hexagonal SrCuP in P-6m2 was studied in RPA@r2SCAN, where its formation enthalpy equals -0.91 eV per atom. Within r2SCAN meta-GGA, tetragonal CaPt2Sb2 in P4/nmm is found to have a mean atomic volume of 22.7 A^3/atom. Within AM05, tetragonal MnCoRu4Sb2 in P4/mmm (1 + 1 superlattice) is found to have an electronic density of states near the Fermi level (within about 0.4 eV) of 1.100 states/eV per atom, a spin polarization near the Fermi level of -12.84 % and a highest spin moment of any atom of 3.416 μ_B. Within SevenNet-0 (machine-learned potential), orthorhombic ordered Ga2Se2Te0.5S0.5 in Pmm2 (2 + 2 superlattice) is found to have an isotropic shear modulus μ (Hill approximation) of 11.90 GPa, a Young's modulus E in the Hill approximation of 29.88 GPa, a Poisson's ratio (Hill) of 0.255, a longitudinal wave speed cL in a polycrystal of 2.920 km s⁻¹, a polycrystalline transverse sound velocity of 1.674 km s⁻¹ and a Debye temperature from elastic constants of 179.2 K.